Relaxed structures from a DFT study of these cases:
- interstitial C in TiSi (Pnma)
- interstitial C next to a vacancy of Ti in TiSi (Pnma)
- C on Si's site in TiSi (Pnma)

They can include metastable forms and reference structures, such as a clean host or a free molecule. Learned potentials proposed many of the starting structures, and made any amorphous part.

A periodic cell (CSi96Ti96), relaxed in r2SCAN:
193
Lattice="0 -10.8938 9.9812 0 10.8938 9.9812 -13.0156 0 -9.9812" pbc="T T T"
Si -12.733 -2.73 -6.765
Ti -10.898 -0.921 -6.841
Si -12.711 0.908 -6.754
Si -9.513 0.908 -5.731
Ti -11.881 -2.737 -4.35
Si -10.061 -0.946 -4.263
Ti -11.843 0.908 -4.342
Si -10.061 2.761 -4.263
Ti -11.881 4.552 -4.35
Si -6.772 -0.96 -3.174
Ti -8.558 0.908 -3.226
Ti -8.623 -2.746 -3.136
Ti -10.909 -0.913 -1.856
Ti -4.4 -0.909 -1.851
Ti -10.909 2.729 -1.856
Si -12.733 -6.36 -1.771
Ti -10.914 -4.546 -1.849
Si -12.733 -2.726 -1.773
Si -6.211 -2.748 -1.757
Si -12.724 0.908 -1.774
Si -6.226 0.908 -1.787
Si -12.733 4.542 -1.773
Ti -10.914 6.361 -1.849
Si -12.733 8.176 -1.771
Si -9.459 0.908 -0.76
Si -9.476 -6.355 -0.718
Si -9.477 -2.725 -0.725
Si -2.968 0.908 -0.721
Si -9.477 4.54 -0.725
Ti -7.656 -4.544 -0.642
Ti -7.648 -0.915 -0.641
Ti -7.648 2.731 -0.641
Ti -11.863 -9.986 0.644
Ti -11.87 -6.354 0.642
Ti -11.873 -2.715 0.638
Ti -5.354 -2.715 0.643
Ti -11.867 0.908 0.634
Ti -5.361 0.908 0.636
Ti -11.873 4.53 0.638
Ti -5.354 4.531 0.643
Ti -11.87 8.169 0.642
Si -10.033 -8.169 0.731
Si -10.052 -4.532 0.722
Si -10.044 -0.899 0.712
Si -3.534 -0.905 0.724
Si -10.044 2.715 0.712
Si -3.534 2.721 0.724
Si -10.052 6.348 0.722
Si -6.791 -4.516 1.762
Si -6.791 -0.903 1.772
Si -0.279 -0.906 1.778
Ti -8.614 0.908 1.848
Si -6.791 2.719 1.772
Si -6.791 6.331 1.762
Ti -8.615 -6.328 1.863
Ti -8.619 -2.713 1.854
Ti -2.104 -2.721 1.855
Ti -2.101 0.908 1.857
Ti -8.619 4.528 1.854
Ti -8.615 8.144 1.863
Ti -10.898 -8.157 3.14
Ti -10.922 -4.513 3.13
Ti -4.379 -4.512 3.13
Ti -10.91 -0.902 3.13
Ti -4.392 -0.902 3.135
Ti -10.91 2.717 3.13
Ti -4.392 2.718 3.135
Ti -10.922 6.328 3.13
Ti -4.379 6.328 3.13
Si -12.733 -6.348 3.216
Si -6.176 -6.298 3.192
Si -12.74 -2.713 3.216
Si -6.218 -2.712 3.219
Si -12.736 0.908 3.218
Si -6.218 0.908 3.217
Si -12.74 4.529 3.216
Si -6.218 4.527 3.219
Si -6.176 8.114 3.192
Si -2.972 -6.353 4.271
Si -9.526 -6.3 4.267
Ti -7.655 -4.532 4.349
Ti -1.146 -4.543 4.35
Si -9.479 -2.711 4.268
Si -2.955 -2.714 4.271
Si -9.477 0.908 4.265
Si -2.959 0.908 4.269
Si -9.479 4.527 4.268
Si -2.955 4.53 4.271
Ti -7.655 6.348 4.349
Si -9.526 8.116 4.267
Ti -7.644 -7.988 4.366
Ti -7.653 -0.902 4.35
Ti -1.135 -0.904 4.352
Ti -7.653 2.717 4.35
Ti -1.135 2.72 4.352
Ti -7.644 9.803 4.366
C -7.612 -9.986 4.488
Ti -5.462 -9.986 5.595
Ti -5.36 -6.333 5.627
Ti -11.88 -2.71 5.629
Ti -5.357 -2.717 5.629
Ti -11.878 0.908 5.63
Ti -5.359 0.908 5.631
Ti -11.88 4.526 5.629
Ti -5.357 4.533 5.629
Ti -5.36 8.149 5.627
Si -3.569 -8.177 5.711
Si -10.063 -4.513 5.723
Si -3.533 -4.532 5.71
Si -10.052 -0.901 5.714
Si -3.534 -0.905 5.713
Si -10.052 2.717 5.714
Si -3.534 2.72 5.713
Si -10.063 6.328 5.723
Si -3.533 6.348 5.71
Si -6.772 -8.119 6.807
Ti -2.117 -6.362 6.844
Ti -8.623 -6.332 6.846
Si -6.793 -4.526 6.763
Si -0.293 -4.547 6.767
Ti -8.618 -2.713 6.849
Ti -2.105 -2.721 6.847
Si -6.792 -0.904 6.762
Si -0.282 -0.907 6.766
Ti -8.617 0.908 6.848
Ti -2.105 0.908 6.848
Si -6.792 2.72 6.762
Si -0.282 2.723 6.766
Ti -8.618 4.528 6.849
Ti -2.105 4.537 6.847
Si -6.793 6.342 6.763
Si -0.293 6.363 6.767
Ti -2.117 8.178 6.844
Ti -4.4 -8.169 8.13
Ti -4.391 -4.53 8.124
Ti -10.906 -0.905 8.132
Ti -4.398 -0.906 8.124
Ti -10.906 2.721 8.132
Ti -4.398 2.722 8.124
Ti -4.391 6.345 8.124
Si -6.211 -6.33 8.225
Si -6.221 -2.72 8.206
Si -12.729 0.908 8.213
Si -6.222 0.908 8.207
Si -6.221 4.535 8.206
Ti -1.143 -8.174 9.345
Si -2.965 -6.356 9.258
Ti -7.656 -4.534 9.34
Ti -1.146 -4.542 9.34
Si -9.476 -2.723 9.264
Si -2.964 -2.721 9.26
Ti -7.652 -0.909 9.341
Ti -1.147 -0.904 9.34
Si -9.472 0.908 9.264
Si -2.971 0.908 9.26
Ti -7.652 2.724 9.341
Ti -1.147 2.719 9.34
Si -2.964 4.536 9.26
Ti -1.146 6.357 9.34
Si -2.965 8.172 9.258
Ti -1.143 9.99 9.345
Ti -5.359 -2.735 10.613
Ti -5.386 0.908 10.621
Ti -5.359 4.55 10.613
Si -3.533 -4.542 10.699
Si -10.033 -0.909 10.712
Si -3.55 -0.906 10.702
Si -3.55 2.722 10.702
Si -3.533 6.357 10.699
Si -6.795 -0.947 11.749
Si -6.795 2.763 11.749
Si -0.279 -8.172 11.759
Ti -2.104 -6.357 11.837
Si -0.289 -4.534 11.752
Ti -2.113 -2.719 11.838
Si -0.293 -0.901 11.752
Ti -2.123 0.908 11.84
Si -0.293 2.717 11.752
Ti -2.113 4.534 11.838
Si -0.289 6.349 11.752
Ti -8.595 0.908 11.867
Ti -4.407 -0.912 13.118
Ti -4.407 2.727 13.118
Si -6.201 0.908 13.156
Ti -1.146 -4.535 14.331
Si -2.972 -2.725 14.252
Ti -1.155 -0.905 14.334
Si -2.973 0.908 14.255
Ti -1.155 2.721 14.334
Si -3.569 -0.901 15.693
Si -0.294 -0.903 16.748
Si -0.294 2.718 16.748
Ti -2.12 0.908 16.83

A periodic cell (CSi96Ti96), relaxed in r2SCAN:
193
Lattice="0 -10.8938 9.9812 0 10.8938 9.9812 -13.0156 0 -9.9812" pbc="T T T"
Si -12.738 -2.729 -6.762
Ti -10.934 -0.916 -6.827
Si -12.746 0.908 -6.763
Si -9.518 0.908 -5.648
Ti -11.87 -2.734 -4.352
Ti -11.87 4.55 -4.352
Ti -11.874 0.908 -4.344
Si -10.055 -0.923 -4.248
Si -10.055 2.739 -4.248
Si -6.802 -0.91 -3.219
Ti -8.614 -2.737 -3.131
Ti -8.625 0.908 -3.121
Ti -10.901 -4.551 -1.852
Ti -4.405 -0.908 -1.859
Ti -10.901 6.367 -1.852
Si -12.743 -6.354 -1.777
Si -12.717 -2.738 -1.776
Si -6.225 -2.729 -1.772
Ti -10.902 -0.914 -1.844
Si -12.714 0.908 -1.775
Si -6.231 0.908 -1.764
Ti -10.902 2.73 -1.844
Si -12.717 4.554 -1.776
Si -12.743 8.169 -1.777
Si -9.465 -6.372 -0.717
Si -9.472 -2.736 -0.716
Si -9.477 0.908 -0.713
Si -2.976 0.908 -0.724
Si -9.472 4.551 -0.716
Ti -7.65 -4.553 -0.636
Ti -7.656 -0.912 -0.639
Ti -7.656 2.728 -0.639
Ti -11.928 -9.986 0.636
Ti -11.883 -6.349 0.636
Ti -11.861 -2.734 0.643
Ti -5.367 -2.733 0.642
Ti -11.863 0.908 0.643
Ti -5.366 0.908 0.641
Ti -5.367 4.549 0.642
Ti -11.861 4.55 0.643
Ti -11.883 8.165 0.636
Si -10.1 -8.165 0.716
Si -10.036 -4.557 0.729
Si -10.042 -0.915 0.727
Si -3.546 -0.911 0.719
Si -10.042 2.73 0.727
Si -3.546 2.727 0.719
Si -10.036 6.372 0.729
Si -6.792 -4.561 1.775
Si -6.795 -0.913 1.771
Si -0.302 -0.915 1.778
Si -6.795 2.729 1.771
Si -6.792 6.377 1.775
Ti -8.604 -6.4 1.857
Ti -8.612 -2.735 1.858
Ti -2.115 -2.729 1.853
Ti -8.614 0.908 1.856
Ti -2.117 0.908 1.85
Ti -8.612 4.551 1.858
Ti -8.604 8.216 1.857
Ti -10.906 -4.542 3.137
Ti -4.401 -4.539 3.135
Ti -10.902 -0.91 3.138
Ti -4.401 -0.909 3.134
Ti -10.902 2.725 3.138
Ti -4.401 2.724 3.134
Ti -10.906 6.358 3.137
Ti -4.401 6.355 3.135
Ti -10.934 -8.163 3.154
Si -6.22 -6.357 3.224
Si -12.738 -6.349 3.219
Si -12.724 -2.726 3.22
Si -6.224 -2.728 3.215
Si -12.723 0.908 3.216
Si -6.225 0.908 3.207
Si -12.724 4.541 3.22
Si -6.224 4.544 3.215
Si -6.22 8.172 3.224
Ti -7.664 -8.187 4.332
Si -9.475 -6.355 4.27
Si -2.974 -6.354 4.265
Si -9.473 -2.724 4.269
Si -2.97 -2.725 4.266
Ti -7.653 -0.907 4.346
Si -9.473 0.908 4.267
Si -2.965 0.908 4.261
Ti -7.653 2.722 4.346
Si -9.473 4.54 4.269
Si -2.97 4.54 4.266
Si -9.475 8.171 4.27
Ti -7.664 10.002 4.332
Ti -7.65 -4.538 4.358
Ti -1.149 -4.542 4.35
Ti -1.148 -0.912 4.355
Ti -1.148 2.727 4.355
Ti -7.65 6.354 4.358
Ti -5.365 -6.352 5.635
Ti -11.869 -2.718 5.632
Ti -5.36 -2.723 5.632
Ti -11.875 0.908 5.629
Ti -5.358 0.908 5.606
Ti -11.869 4.534 5.632
Ti -5.36 4.538 5.632
Ti -5.365 8.167 5.635
Ti -5.341 -9.986 5.685
Si -3.539 -8.166 5.706
Si -10.045 -4.534 5.715
Si -3.542 -4.538 5.714
Si -10.046 -0.903 5.71
Si -3.534 -0.906 5.711
Si -10.046 2.719 5.71
Si -3.534 2.722 5.711
Si -10.045 6.349 5.715
Si -3.542 6.353 5.714
Si -6.785 -0.91 6.748
Si -6.785 2.726 6.748
Si -6.802 -8.168 6.762
Ti -2.116 -6.352 6.844
Si -6.792 -4.526 6.774
Si -0.286 -4.544 6.76
Ti -8.616 -2.711 6.849
Ti -2.1 -2.726 6.839
Si -0.273 -0.916 6.766
Ti -2.081 0.908 6.824
Si -0.273 2.731 6.766
Ti -8.616 4.526 6.849
Ti -2.1 4.542 6.839
Si -6.792 6.342 6.774
Si -0.286 6.36 6.76
Ti -2.116 8.167 6.844
Ti -8.614 -6.342 6.851
Ti -8.609 0.908 6.868
Ti -4.405 -8.171 8.123
Ti -4.405 -4.529 8.129
Ti -10.934 -0.93 8.107
Ti -4.371 -0.905 8.134
Si -6.154 0.908 8.124
Ti -10.934 2.746 8.107
Ti -4.371 2.72 8.134
Ti -4.405 6.345 8.129
Si -6.225 -6.349 8.21
Si -6.23 -2.695 8.227
Si -12.747 0.908 8.196
Si -6.23 4.511 8.227
Si -2.951 -2.735 9.25
Si -9.614 0.908 9.227
Si -2.885 0.908 9.234
Si -2.951 4.55 9.25
Ti -1.154 -8.169 9.338
Si -2.976 -6.351 9.258
Ti -7.65 -4.525 9.345
Ti -1.142 -4.543 9.343
Si -9.465 -2.706 9.264
Ti -1.106 -0.925 9.337
Ti -1.106 2.741 9.337
Ti -1.142 6.359 9.343
Si -2.976 8.166 9.258
Ti -1.154 9.985 9.338
Ti -7.666 -0.787 9.369
Ti -7.666 2.603 9.369
Ti -5.353 -2.684 10.636
Ti -5.174 0.908 10.554
Ti -5.353 4.499 10.636
Si -3.546 -4.533 10.703
Si -10.1 -0.913 10.697
Si -3.46 -0.933 10.688
Si -3.46 2.749 10.688
Si -3.546 6.349 10.703
C -7.139 0.908 10.783
Si -0.302 -8.163 11.759
Ti -2.115 -6.349 11.834
Si -0.283 -4.54 11.756
Ti -2.094 -2.738 11.841
Si -0.27 -0.914 11.756
Si -6.783 -0.828 11.778
Ti -2.082 0.908 11.835
Si -6.783 2.644 11.778
Si -0.27 2.729 11.756
Ti -2.094 4.554 11.841
Si -0.283 6.356 11.756
Ti -8.801 0.908 11.886
Ti -4.399 -0.898 13.085
Ti -4.399 2.714 13.085
Si -6.176 0.908 13.312
Si -2.974 -2.724 14.246
Si -2.968 0.908 14.248
Ti -1.149 -4.536 14.331
Ti -1.147 -0.909 14.323
Ti -1.147 2.725 14.323
Si -3.539 -0.912 15.687
Si -0.301 -0.908 16.736
Si -0.301 2.724 16.736
Ti -2.118 0.908 16.823

A periodic cell (CSi96Ti95), relaxed in r2SCAN:
192
Lattice="0 -10.8938 9.9812 0 10.8938 9.9812 -13.0156 0 -9.9812" pbc="T T T"
Ti -10.967 -0.829 -6.854
Si -12.736 -2.715 -6.764
Si -12.874 0.908 -6.722
Si -9.313 0.908 -6.074
Ti -11.883 0.908 -4.373
Ti -11.854 -2.694 -4.348
Si -10.017 -0.831 -4.333
Si -10.017 2.646 -4.333
Ti -11.854 4.51 -4.348
Si -6.781 -0.902 -3.206
Ti -8.625 -2.696 -3.15
Ti -8.605 0.908 -3.113
Ti -10.901 -4.534 -1.86
Ti -10.898 -0.904 -1.876
Ti -4.395 -0.912 -1.853
Ti -10.898 2.719 -1.876
Ti -10.901 6.349 -1.86
Si -12.715 -6.354 -1.757
Si -12.725 -2.719 -1.773
Si -6.225 -2.724 -1.773
Si -12.726 0.908 -1.776
Si -6.211 0.908 -1.766
Si -12.725 4.535 -1.773
Si -12.715 8.169 -1.757
Si -9.487 -6.373 -0.698
Si -9.477 -2.721 -0.727
Si -9.479 0.908 -0.719
Si -2.973 0.908 -0.718
Si -9.477 4.537 -0.727
Ti -7.659 -4.543 -0.643
Ti -7.654 -0.905 -0.643
Ti -7.654 2.72 -0.643
Ti -11.867 -2.73 0.638
Ti -5.361 -2.722 0.638
Ti -11.87 0.908 0.64
Ti -5.364 0.908 0.644
Ti -11.867 4.545 0.638
Ti -5.361 4.538 0.638
Ti -11.889 -9.986 0.689
Ti -11.807 -6.446 0.658
Si -10.055 -4.548 0.714
Si -10.049 -0.91 0.719
Si -3.548 -0.914 0.72
Si -10.049 2.726 0.719
Si -3.548 2.729 0.72
Si -10.055 6.363 0.714
Ti -11.807 8.262 0.658
Si -9.799 -8.367 0.867
Ti -8.608 -6.322 1.844
Si -6.782 -4.536 1.766
Si -6.797 -0.91 1.774
Si -0.31 -0.895 1.774
Si -6.797 2.725 1.774
Si -6.782 6.352 1.766
Ti -8.608 8.138 1.844
Ti -8.619 -2.732 1.851
Ti -2.113 -2.727 1.858
Ti -8.62 0.908 1.854
Ti -2.163 0.908 1.862
Ti -8.619 4.548 1.851
C -10.122 -9.986 2.012
Ti -10.967 -8.249 3.128
Ti -10.904 -4.546 3.136
Ti -4.399 -4.545 3.135
Ti -10.906 -0.912 3.137
Ti -4.404 -0.911 3.137
Ti -10.906 2.728 3.137
Ti -4.404 2.726 3.137
Ti -10.904 6.362 3.136
Ti -4.399 6.361 3.135
Si -12.736 -6.363 3.218
Si -6.221 -6.372 3.182
Si -12.726 -2.734 3.213
Si -6.226 -2.728 3.217
Si -12.727 0.908 3.218
Si -6.228 0.908 3.217
Si -12.726 4.549 3.213
Si -6.226 4.544 3.217
Si -6.221 8.188 3.182
Si -9.489 -6.383 4.249
Si -9.489 8.199 4.249
Si -2.966 -6.361 4.264
Ti -7.654 -4.558 4.34
Ti -1.144 -4.54 4.348
Si -9.475 -2.729 4.273
Si -2.981 -2.734 4.271
Ti -7.657 -0.91 4.35
Si -9.483 0.908 4.265
Si -2.987 0.908 4.282
Ti -7.657 2.725 4.35
Si -9.475 4.545 4.273
Si -2.981 4.55 4.271
Ti -7.654 6.373 4.34
Ti -7.621 -8.148 4.384
Ti -1.178 -0.933 4.366
Ti -1.178 2.749 4.366
Ti -7.621 9.963 4.384
Ti -5.358 -9.986 5.624
Ti -5.368 -6.363 5.618
Ti -11.865 -2.733 5.634
Ti -5.366 -2.737 5.627
Ti -11.871 0.908 5.633
Ti -5.366 0.908 5.63
Ti -11.865 4.549 5.634
Ti -5.366 4.553 5.627
Ti -5.368 8.179 5.618
Si -3.532 -8.172 5.714
Si -10.041 -4.556 5.706
Si -3.54 -4.548 5.713
Si -10.052 -0.912 5.727
Si -3.553 -0.914 5.718
Si -10.052 2.727 5.727
Si -3.553 2.729 5.718
Si -10.041 6.371 5.706
Si -3.54 6.364 5.713
Si -6.781 -8.176 6.776
Ti -8.625 -6.382 6.831
Ti -2.1 -6.354 6.849
Si -6.802 -4.55 6.758
Si -0.276 -4.534 6.764
Ti -2.11 -2.726 6.847
Si -6.786 -0.915 6.76
Si -0.29 -0.903 6.765
Ti -8.593 0.908 6.792
Si -6.786 2.731 6.76
Si -0.29 2.719 6.765
Ti -2.11 4.542 6.847
Si -0.276 6.349 6.764
Si -6.802 6.365 6.758
Ti -2.1 8.17 6.849
Ti -8.617 -2.729 6.854
Ti -2.12 0.908 6.852
Ti -8.617 4.544 6.854
Ti -4.395 -8.166 8.128
Ti -4.398 -4.544 8.125
Ti -4.4 -0.909 8.13
Ti -4.4 2.724 8.13
Ti -4.398 6.359 8.125
Si -6.225 -6.354 8.208
Si -6.215 -2.735 8.202
Ti -10.902 -0.886 8.178
Si -12.737 0.908 8.214
Si -6.221 0.908 8.214
Ti -10.902 2.702 8.178
Si -6.215 4.551 8.202
Si -9.387 0.908 9.158
Ti -1.154 -8.167 9.341
Si -2.967 -6.351 9.261
Ti -7.659 -4.535 9.339
Ti -1.147 -4.538 9.338
Si -9.487 -2.705 9.284
Si -2.97 -2.722 9.262
Ti -7.635 -0.935 9.317
Ti -1.146 -0.906 9.341
Si -2.972 0.908 9.267
Ti -1.146 2.722 9.341
Ti -7.635 2.75 9.317
Si -2.97 4.538 9.262
Ti -1.147 6.354 9.338
Si -2.967 8.167 9.261
Ti -1.154 9.983 9.341
Ti -5.367 -2.709 10.626
Ti -5.361 0.908 10.632
Ti -5.367 4.525 10.626
Si -3.544 -4.534 10.702
Si -3.542 -0.907 10.712
Si -3.542 2.723 10.712
Si -3.544 6.35 10.702
Si -9.799 -0.711 10.848
Si -0.262 -4.562 11.738
Si -0.262 6.378 11.738
Si -0.31 -8.183 11.755
Ti -2.113 -6.351 11.839
Ti -2.099 -2.731 11.834
Si -6.908 -0.858 11.762
Si -0.281 -0.911 11.756
Ti -2.107 0.908 11.838
Si -6.908 2.674 11.762
Si -0.281 2.727 11.756
Ti -2.099 4.546 11.834
Ti -4.394 -0.895 13.119
Ti -4.394 2.711 13.119
Si -6.268 0.908 13.195
Si -2.966 -2.718 14.246
Ti -1.144 -4.538 14.329
Ti -1.135 -0.911 14.336
Si -2.955 0.908 14.251
Ti -1.135 2.727 14.336
Si -3.532 -0.906 15.696
Si -0.273 -0.913 16.754
Ti -2.097 0.908 16.833
Si -0.273 2.729 16.754

A periodic cell (CSi95Ti96), relaxed in r2SCAN:
192
Lattice="0 -10.8938 9.9812 0 10.8938 9.9812 -13.0156 0 -9.9812" pbc="T T T"
Si -12.695 -2.696 -6.762
Ti -10.842 -0.775 -6.801
Si -12.765 0.908 -6.767
C -9.431 0.908 -5.743
Ti -11.871 0.908 -4.378
Ti -11.853 -2.689 -4.346
Si -10.035 -0.826 -4.324
Si -10.035 2.641 -4.324
Ti -11.853 4.505 -4.346
Si -6.796 -0.903 -3.242
Ti -8.609 0.908 -3.179
Ti -8.63 -2.69 -3.149
Ti -10.903 -4.535 -1.855
Ti -10.895 -0.898 -1.885
Ti -4.401 -0.907 -1.86
Ti -10.895 2.714 -1.885
Ti -10.903 6.351 -1.855
Si -12.726 -6.352 -1.774
Si -12.724 -2.716 -1.774
Si -6.227 -2.717 -1.78
Si -12.728 0.908 -1.778
Si -6.226 0.908 -1.785
Si -12.724 4.532 -1.774
Si -12.726 8.168 -1.774
Si -9.475 -6.358 -0.716
Si -9.477 -2.721 -0.729
Si -9.468 0.908 -0.738
Si -2.969 0.908 -0.724
Si -9.477 4.536 -0.729
Ti -7.654 -4.537 -0.64
Ti -7.652 -0.906 -0.65
Ti -7.652 2.721 -0.65
Ti -11.869 -9.986 0.649
Ti -11.864 -6.361 0.639
Ti -11.868 -2.726 0.64
Ti -5.368 -2.728 0.638
Ti -11.869 0.908 0.635
Ti -5.366 0.908 0.636
Ti -11.868 4.542 0.64
Ti -5.368 4.543 0.638
Ti -11.864 8.176 0.639
Si -10.043 -8.18 0.742
Si -10.046 -4.542 0.722
Si -10.048 -0.907 0.712
Si -3.543 -0.91 0.721
Si -10.048 2.722 0.712
Si -3.543 2.725 0.721
Si -10.046 6.357 0.722
Si -6.8 -4.552 1.779
Si -6.797 -0.91 1.769
Si -0.279 -0.908 1.773
Si -6.797 2.726 1.769
Si -6.8 6.368 1.779
Ti -8.625 -6.369 1.861
Ti -8.619 -2.725 1.852
Ti -2.105 -2.722 1.857
Ti -8.619 0.908 1.85
Ti -2.111 0.908 1.851
Ti -8.619 4.541 1.852
Ti -8.625 8.185 1.861
Ti -10.898 -4.555 3.136
Ti -4.411 -4.552 3.138
Ti -10.902 -0.91 3.133
Ti -4.404 -0.91 3.133
Ti -10.902 2.726 3.133
Ti -4.404 2.726 3.133
Ti -10.898 6.37 3.136
Ti -4.411 6.368 3.138
Ti -10.842 -8.303 3.18
Si -12.695 -6.382 3.219
Si -6.254 -6.389 3.232
Si -12.723 -2.731 3.218
Si -6.23 -2.732 3.217
Si -12.725 0.908 3.215
Si -6.227 0.908 3.214
Si -12.723 4.546 3.218
Si -6.23 4.547 3.217
Si -6.254 8.205 3.232
Ti -7.754 -8.314 4.333
Si -9.481 -6.393 4.272
Si -2.959 -6.35 4.27
Ti -1.136 -4.524 4.35
Si -9.477 -2.732 4.272
Si -2.975 -2.727 4.265
Ti -7.656 -0.91 4.349
Si -9.476 0.908 4.27
Si -2.976 0.908 4.266
Ti -7.656 2.726 4.349
Si -9.477 4.548 4.272
Si -2.975 4.542 4.265
Si -9.481 8.209 4.272
Ti -7.754 10.13 4.333
Ti -7.663 -4.558 4.35
Ti -1.153 -0.912 4.352
Ti -1.153 2.728 4.352
Ti -7.663 6.373 4.35
Ti -5.356 -9.986 5.626
Ti -5.358 -6.358 5.63
Ti -11.866 -2.73 5.633
Ti -5.368 -2.729 5.631
Ti -11.869 0.908 5.632
Ti -5.369 0.908 5.629
Ti -11.866 4.546 5.633
Ti -5.368 4.545 5.631
Ti -5.358 8.173 5.63
Si -3.534 -8.169 5.71
Si -10.047 -4.556 5.711
Si -3.54 -4.539 5.714
Si -10.048 -0.91 5.714
Si -3.548 -0.909 5.711
Si -10.048 2.726 5.714
Si -3.548 2.725 5.711
Si -10.047 6.372 5.711
Si -3.54 6.355 5.714
Si -6.796 -8.176 6.739
Ti -8.63 -6.388 6.833
Ti -2.103 -6.35 6.846
Si -6.805 -4.549 6.762
Si -0.277 -4.528 6.762
Ti -8.622 -2.729 6.848
Ti -2.109 -2.721 6.845
Si -6.798 -0.91 6.764
Si -0.289 -0.9 6.761
Ti -2.118 0.908 6.845
Si -6.798 2.726 6.764
Si -0.289 2.715 6.761
Ti -8.622 4.544 6.848
Ti -2.109 4.536 6.845
Si -0.277 6.344 6.762
Si -6.805 6.364 6.762
Ti -2.103 8.166 6.846
Ti -8.621 0.908 6.853
Ti -4.401 -8.171 8.121
Ti -4.404 -4.542 8.125
Ti -10.903 -0.903 8.135
Ti -4.401 -0.908 8.126
Ti -10.903 2.719 8.135
Ti -4.401 2.724 8.126
Ti -4.404 6.358 8.125
Si -6.227 -6.361 8.201
Si -6.225 -2.727 8.208
Si -12.728 0.908 8.211
Si -6.224 0.908 8.207
Si -6.225 4.543 8.208
Ti -1.144 -8.17 9.342
Si -2.968 -6.354 9.259
Ti -7.654 -4.541 9.341
Ti -1.14 -4.538 9.344
Si -9.475 -2.72 9.265
Si -2.97 -2.724 9.259
Ti -7.652 -0.909 9.342
Ti -1.144 -0.907 9.341
Si -9.466 0.908 9.282
Si -2.969 0.908 9.259
Ti -7.652 2.724 9.342
Ti -1.144 2.723 9.341
Si -2.97 4.54 9.259
Ti -1.14 6.354 9.344
Si -2.968 8.169 9.259
Ti -1.144 9.986 9.342
Ti -5.37 -2.715 10.629
Ti -5.363 0.908 10.617
Ti -5.37 4.531 10.629
Si -3.543 -4.537 10.706
Si -10.043 -0.898 10.723
Si -3.539 -0.908 10.704
Si -3.539 2.724 10.704
Si -3.543 6.353 10.706
Si -0.279 -8.17 11.754
Ti -2.105 -6.356 11.838
Si -0.276 -4.55 11.761
Ti -2.103 -2.727 11.836
Si -6.817 -0.887 11.757
Si -0.282 -0.91 11.754
Ti -2.106 0.908 11.835
Si -6.817 2.702 11.757
Si -0.282 2.726 11.754
Ti -2.103 4.542 11.836
Si -0.276 6.365 11.761
Ti -8.679 0.908 11.983
Ti -4.396 -0.917 13.117
Ti -4.396 2.732 13.117
Si -6.188 0.908 13.195
Si -2.961 0.908 14.248
Ti -1.136 -4.554 14.331
Si -2.959 -2.728 14.251
Ti -1.139 -0.91 14.331
Ti -1.139 2.726 14.331
Si -3.534 -0.909 15.691
Si -0.281 -0.91 16.746
Si -0.281 2.725 16.746
Ti -2.105 0.908 16.826
